DFT-LDA predicts that tetragonal Cu3P2 (space group P-4m2) (remark: doubtful: it includes the strain energy of another functional's geometry) has a formation energy per atom of 0.04 eV/atom.
When unstrained LaNi3Cu2 (Haucke compound, P6/mmm) is measured, the band gap is 0 eV (a metal, no gap). HISS predicts that LaNi3Cu2 (space group P6/mmm) (-2.4% biaxial strain in the (0001) plane) has a theoretical electronic band gap of 0.00 eV.
In experiments on YCuOSe (P4/nmm) at ambient pressure, the optical gap is 2.58 eV (polycrystal, bulk). r2SCAN+rVV10 gives tetragonal YCuOSe (space group P4/nmm) (10 GPa) a theoretical smallest direct gap of 2.244 eV.
SCAN gives tetragonal K5PS (space group P4/mmm) a volume per atom of 31.8 Å3/atom.
Stillinger-Weber (force field) gives cinnabar-phase CdTe (-0.5% [1-100] uniaxial strain) an E_strain of 0.058 meV atom⁻¹ and an applied uniaxial stress (σ > 0 for tension) of -0.113 GPa.
PET-OMat-S (machine-learned potential) predicts that tetragonal LaPdSi (space group I41md) (+2.25% [110] uniaxial strain) has a wavenumber of the lowest-lying optical phonon at the Brillouin zone centre (negative if imaginary) of 69.62 cm^-1.
optB88-vdW gives tetragonal YIrP2 (space group I-4m2) a density of states N(E) averaged over approximately EF ± 0.2 eV of 0.485 states/eV per atom and an average band velocity magnitude at EF of 4.304 10⁵ m/s.
AM05 gives trigonal ordered Mg0.25Hg0.75Se0.75Te0.25 (space group P3m1) a volume per atom of 30.4 Å3/atom.
r²SCAN gives rhombohedral SnZn3Se3Te (space group R3m) a formation energy per atom of -0.57 eV/atom.
GGA-PBEsol predicts that tetragonal ordered Ta0.5Nb0.5Co3Al2 (space group I4/mmm) has a volume per atom of 12.0 Å3/atom.
r2SCAN+D3(BJ)-ATM predicts that orthorhombic ordered In0.8Ga0.2N (space group Immm) has a volume per atom of 11.9 Å3/atom.
PET-OMat-S (machine-learned potential) predicts that orthorhombic LaAuSe2 (space group Pnnm) (remark: without LO-TO splitting) has a highest optical phonon frequency at Γ of 221 cm^-1.